First-principles data

At the r2SCAN+U level, MnTiTaO6 (P42nm) (remark: has imaginary modes; without LO-TO splitting) shows a highest optical phonon frequency at Γ of 816 cm⁻¹. According to r2SCAN+U, Ca3CoNb2O9 (No. 14) (remark: without LO-TO splitting) has a highest optical phonon frequency at Γ of 800 cm⁻¹. According to r2SCAN+rVV10, Rb2SnAs2 (No. 72) (remark: without LO-TO splitting) has a highest optical phonon frequency at Γ of 235 cm⁻¹. According to DFT-r2SCAN, Zr2Si (I4/mcm) (remark: without LO-TO splitting) has a highest optical phonon frequency at Γ of 339 cm⁻¹.